[transition-state theory on r2SCAN+rVV10] Si(100)-(2×1), with one H on each dimer atom, reaction RuO4 → RuO3* + O* (with further changes of bonds, opening one of the surface's Si-Si bonds, with one of its O inserted into a bond of the surface), 1.18 nm² cell, gas at 10 Pa (remark: this method missed its lab check on sticking probabilities; a higher saddle may lie on the way; a lower, reacted state exists; a spin crossing wasn't calculated; a structure isn't fully relaxed; an unconfirmed saddle; other bonds change too; the path was followed in a higher electronic state; with estimated vibrations): log10(k_rev/s⁻¹) at 250 °C = 10.1, lg of the reactive collision probability at the surface at 250 °C = 0.0
[transition-state theory on rev-vdW-DF2//r2SCAN+rVV10] bare W(110), reaction C6H18NSi2* + H2O → SiMe3(NHSiMe3) + OH* at a full inhibitor layer of hexamethyldisilazane (bound by SiMe3(NHSiMe3) → Si2C6H18N* + ½ H2; 2.0 per nm²), 1.48 nm² cell, gas at 10 Pa (remark: r2SCAN+rVV10 missed its lab check on layers' densities and losses; a higher saddle may lie on the way; some of the layer's molecules broke further as it was packed): log10(k_rev/s⁻¹) at 250 °C = 2.3, lg of the reactive collision probability at the surface at 250 °C = -3.9
[transition-state theory on optB88-vdW//r2SCAN+rVV10] bare Cu(111) slab, reaction C4H10O3P* + H2O → BuPO3H2 + OH* at a full inhibitor layer of butylphosphonic acid (bound by BuPO3H2 → PC4H10O3* + ½ H2; 5.4 per nm²), surface cell area 1.48 nm², p = 10 Pa (remark: r2SCAN+rVV10 missed its lab check on layers' densities and losses; other bonds change too): log10(k_rev/s⁻¹) at 250 °C = 8.7, EA (Arrhenius) for volatile product desorption at 250 °C = 1.59 eV, common logarithm of k_des in s⁻¹ for the volatile product at 250 °C = 5.6, lg of the reactive collision probability at the surface at 250 °C = -13.7
[transition-state theory on r2SCAN+rVV10] amorphous HfO2 with 6.7×10¹⁴ OH/cm², reaction [C2H5O]* + HfI4 → I* + [C2H5O]HfI3 at a full inhibitor layer of ethanol (bound by EtOH + OH* → C2H5O* + H2O; 5.9 per nm²), less one molecule per cell,, surface cell area 1.19 nm², p = 10 Pa (remark: not checked against measurements; a lower path may exist; from a constrained structure, not a true saddle; in the adsorbed product the ligand only bridges to the surface; one patch of a glass that a learned potential made; the top may be a constrained point on the way into the layer; with estimated vibrations): log10(k_rev/s⁻¹) at 250 °C = -0.4
[transition-state theory on r2SCAN+rVV10] amorphous Si3N4 surface with 4.3 NH2 nm⁻² and 4.3 NH nm⁻², reaction N-H* + Hf(OiPr)4 → N-Hf(OiPr)3* + iPrOH (Hf(OiPr)4 = tetraisopropoxohafnium) at a full inhibitor layer of acetic acid (bound by AcOH + NH2* → C2H3O2* + NH3; 4.3 per nm²), less one molecule per cell,, surface cell area 1.16 nm², p = 10 Pa (remark: not checked against measurements; its edge-sharing tetrahedra may be unusually reactive; one patch of a glass that a learned potential made; the slab has a lower form; with estimated vibrations): log10(k_rev/s⁻¹) at 250 °C = 9.4, lg of the reactive collision probability at the surface at 250 °C = -7.5
[transition-state theory on optB88-vdW//r2SCAN+rVV10] amorphous Al2O3 with 7.2×10¹⁴ OH/cm², reaction O-H* + SiH4 → O-SiH3* + H2, surface cell area 1.11 nm², p = 10 Pa (remark: r2SCAN+rVV10 missed its lab check on sticking probabilities; a higher saddle may lie on the way; an unconfirmed saddle; an upper limit; from a constrained structure, not a true saddle; one patch of a glass that a learned potential made; other bonds change too; the slab has a lower form): log10(k_rev/s⁻¹) at 250 °C = 0.4, lg of the reactive collision probability at the surface at 250 °C = -6.4
[transition-state theory on rev-vdW-DF2//r2SCAN+rVV10] bare TiN(100) slab, reaction Ru(EtCp)2 → C14H17Ru* + H* (by C-H scission, on the surface's metal atoms; Ru(EtCp)2 = bis(ethylcyclopentadienyl)ruthenium) at a full inhibitor layer of 1,3-dimethylimidazol-2-ylidene (bound by IMe → C5H7N2* + ½ H2; 3.4 per nm²), surface cell area 1.78 nm², p = 10 Pa (remark: not checked against measurements; other bonds change too; with estimated vibrations): log10(k_rev/s⁻¹) at 250 °C = 5.1
[transition-state theory on rev-vdW-DF2//r2SCAN+rVV10] methyl-terminated amorphous SiO2 with residual OH (2.8 Si-CH3 and 1.4 OH per nm²), a model of SiOCH, reaction O-H* + SiH2(NEt2)2 → O-SiH2(NEt2)* + HNEt2 (SiH2(NEt2)2 = bis(diethylamino)silane) at a full inhibitor layer of (dimethylamino)trimethylsilane (bound by SiMe3(NMe2) + H* → SiC3H9* + C2H7N; 0.7 per nm²), surface cell area 1.45 nm², p = 10 Pa (remark: not checked against measurements; a higher saddle may lie on the way; an unconfirmed saddle; one patch of a glass that a learned potential made; the by-product is still bonded; the slab may have a lower form; with estimated vibrations): log10(k_rev/s⁻¹) at 250 °C = 4.8
[transition-state theory on rev-vdW-DF2//r2SCAN+rVV10] bare Mo(110), reaction Mo(C6H6)2 → C12H11Mo* + H* (by C-H scission) at a full inhibitor layer of acetic acid (bound by AcOH → C2H3O* + O* + ½ H2; 3.9 per nm²), less one molecule per cell,, 1.54 nm² cell, gas at 10 Pa (remark: not checked against measurements; a spectator ligand has slipped on or left its metal; an unconfirmed saddle; the inhibitors move aside, over an unknown barrier; with estimated vibrations): log10(k_rev/s⁻¹) at 250 °C = 7.7
[transition-state theory on r2SCAN+rVV10] bare Ru(0001) slab, reaction HfI4 → HfI3* + I* at a full inhibitor layer of ethanol (bound by EtOH → C2H5O* + ½ H2; 5.7 per nm²), surface cell area 1.57 nm², p = 10 Pa (remark: not checked against measurements; a product has no bond to the surface, and might desorb; from a constrained structure, not a true saddle; includes a rearrangement of the surface; other bonds change too; the inhibitors move aside, over an unknown barrier; the top may be a constrained point on the way into the layer; with estimated vibrations): log10(k_rev/s⁻¹) at 250 °C = -29.0
[transition-state theory on HSE06-D3(BJ)//r2SCAN+rVV10] hydroxylated m-ZrO2(-111) slab carrying 4.5 bridging OH per nm², reaction O-H* + SiMe3(NMe2) → O-SiMe3* + HNMe2 (SiMe3(NMe2) = (dimethylamino)trimethylsilane), surface cell area 1.33 nm², p = 10 Pa (remark: r2SCAN+rVV10 missed its lab check on sticking probabilities): log10(k_rev/s⁻¹) at 250 °C = -2.8, lg of the reactive collision probability at the surface at 250 °C = -4.8
[transition-state theory on optB88-vdW//r2SCAN+rVV10] clean C54-TiSi2(001), reaction MoCl5 → MoCl4* + Cl* at a full inhibitor layer of pyridine (bound by pyridine → C5H4N* + H*; 3.8 per nm²), less one molecule per cell,, surface cell area 1.57 nm², p = 10 Pa (remark: not checked against measurements; other bonds change too; the inhibitors move aside, over an unknown barrier; the slab has a lower form; with estimated vibrations): log10(k_rev/s⁻¹) at 400 °C = 0.3